Y-doped polar orthorhombic Hf$_{0.25}$Zr$_{0.75}$O$_2$ (Pca2₁) with Y on 6.25% of cation sites and charge-compensating vacancies on 1.56% of O sites, fully relaxed, single Zr$_{23}$Hf$_7$Y$_2$O$_{63}$ SQS; HSE06 hybrid DFT (remark: not checked against measurements); computed band gap (counting any defect levels): 5.0 eV
wurtzite AlN with 16.7% Zn and 16.7% Zr on the cation sublattice, (0001) thin film, in-plane biaxial strain -2%, one Al$_{32}$Zn$_8$Zr$_8$N$_{48}$ quasirandom supercell, homogeneous ferroelectric switching along the path through the planar h-BN-like configuration; HSE06 on r2SCAN+rVV10 geometries; computed band gap (at the transition state): 2.2 eV